a-SiO2 with a surface OH coverage of 4.1 per nm², reaction [C4H9O3P]H* + RuCp2 → [C4H9O3P]Ru(C5H5)* + CpH (RuCp2 = bis(cyclopentadienyl)ruthenium) at a full inhibitor layer of butylphosphonic acid (bound by BuPO3H2 + OH* → PC4H10O3* + H2O; 3.4 per nm²), less one molecule per cell,, supercell area 1.45 nm², p_gas = 10 Pa by transition-state theory on rev-vdW-DF2//r²SCAN+rVV10 (remark: not checked against measurements; one patch of a glass that a learned potential made; the slab has a lower form; with estimated vibrations) -> lg(r_net / s⁻¹) per site, competing pathways excluded, T = 150 °C -16.5, lg(r_net / s⁻¹) per site, competing pathways excluded, T = 250 °C -13.5, lg(r_net / s⁻¹) per site, competing pathways excluded, T = 350 °C -11.5